rev-vdW-DF2 run on TaAsCl (No. 160), two-dimensional structure, thickness of 2 layers (remark: doubtful) finished: WF = 5.06 eV
GGA-PBEsol run on ordered Hg0.5Zn0.5O (No. 156), S_O defect (4-fold site), sublattice concentration 1/18 finished: ΔE_sub = 0.82 eV